LiO₈PtS₂ [C2/m, monoclinic]; r2SCAN shifted to the HSE06 gap; index of refraction at 589 nm for light polarized 25° from the c-axis: 1.88; refractive index along the b axis at 589 nm: 1.96; refractive index at 589 nm in a direction 31° from the a axis: 1.98
C₁₆H₁₈Cl₂O₂Sn [P1̄, triclinic]; r2SCAN+rVV10 shifted to the HSE06 gap; refractive index at 589 nm in a direction 37° from the a axis: 1.72; index of refraction at 589 nm for light polarized 46° from the c-axis: 1.82; refractive index for 589 nm light polarised at an angle of 18° to the b-axis: 1.87
potassium strontium zirconium telluride (K₂SrZrTe₄) [P2/m, monoclinic]; r2SCAN+rVV10 shifted to the HSE06 gap; index of refraction at 589 nm for light polarized 30° from the c-axis: 3.20; refractive index along the b axis at 589 nm: 3.90; refractive index at 589 nm in a direction 13° from the a axis: 4.05
Ba₂Ge₂OS₆Zn [P4̄2₁m, tetragonal]; r2SCAN shifted to the HSE06 gap; refractive index perpendicular to the c axis at 589 nm: 2.15; refractive index along the c axis at 589 nm: 2.24